Calculated properties

LAK on r2SCAN geometries run on a-InGaZnO4 (low density, 5.53 g/cc), O atom (bonded to 1 In, 1 Ga and 1 Zn; 3.66 Å from the defect) at an O vacancy (charge +2; the missing O was bonded to 1 In, 1 Ga and 1 Zn; nearest metals Ga at 1.8 Å, Zn at 1.8 Å, In at 2.2 Å, Zn at 2.8 Å and Zn at 3.3 Å) (remark: such values missed their lab check; a learned potential made the glass; the sign means little, as η is near 1) finished: NQCC C_Q for ¹⁷O = -3.51 MHz